Simulation summary

[r2SCAN+rVV10] hydrogenated amorphous silicon carbide (SiC:H) with 42% H (modelled as Si40C44H60), reaction Si-C + HBr → Si-Br + H-C of one molecule with one Si-C bond, at one 1.88 Å bond picked as typical, with the attacked Si bonded to 4 C, and the leaving C to 2 H and 2 Si at angles of 107°, 108° and 111° to the bond, at the transition state (remark: the glass is a bond-switching model; a higher saddle may lie on the way): wavenumber of the imaginary mode with the remaining glass immobilised = 139 cm-1, separation between the Si under attack and the departing C = 2.99 angstrom, Si–Br distance (attacked atom to the molecule's Br) = 2.60 angstrom, separation between the incoming molecule's Br and the transferred H = 2.35 angstrom, C···H distance (leaving atom to transferred atom) = 1.09 angstrom
[r2SCAN+rVV10] borophosphosilicate glass with three B and two P to 14 Si (modelled as Si28B6P4O75), reaction P=O + HCl → P(Cl)-OH of one molecule with one P=O bond, at one 1.45 Å bond picked as typical, with the attacked P bonded to O at 1.45, O at 1.57, O at 1.57 and O at 1.58 Å, and the double bond's O to 1 P, at the transition state (remark: the glass is a bond-switching model): wavenumber of the imaginary mode with the remaining glass immobilised = 18 cm-1, interatomic distance of the attacked P from the double-bond O = 1.62 angstrom, P–Cl distance (attacked atom to the molecule's Cl) = 2.18 angstrom, separation between the incoming molecule's Cl and the transferred H = 2.28 angstrom, double-bond O···transferred H distance = 0.97 angstrom
[r2SCAN+rVV10] non-crystalline GeSe, reaction Ge-Se + CH3OH → Ge-OCH3 + H-Se of one molecule with one Ge-Se bond, at one 2.41 Å bond picked for a low transition state and for a low product, with the attacked Ge bonded to 1 Se and 3 Ge, and the leaving Se to 2 Ge at an angle of 113° to the bond, at the transition state (remark: a learned potential made the glass; the attacked bond doesn't fully break): wavenumber of the imaginary mode with the remaining glass immobilised = 623 cm-1, separation between the Ge under attack and the departing Se = 2.60 angstrom, Ge–O distance (attacked atom to the molecule's O) = 1.92 angstrom, separation between the incoming molecule's O and the transferred H = 1.58 angstrom, Se···H distance (leaving atom to transferred atom) = 1.56 angstrom
[r2SCAN+rVV10] non-crystalline Hf2Si2O5N2, reaction Si-O + NH3 → Si-NH2 + H-O of one molecule with one Si-O bond, at one 1.59 Å bond picked as typical, with the attacked Si bonded to 4 O, and the leaving O to 1 Si and 1 Hf at an angle of 129° to the bond, at the transition state (remark: a learned potential made the glass; the highest of 2 saddles; a higher saddle may lie on the way): wavenumber of the imaginary mode with the remaining glass immobilised = 938 cm-1, separation between the Si under attack and the departing O = 1.75 angstrom, Si–N distance (attacked atom to the molecule's N) = 1.85 angstrom, separation between the incoming molecule's N and the transferred H = 1.40 angstrom, O···H distance (leaving atom to transferred atom) = 1.13 angstrom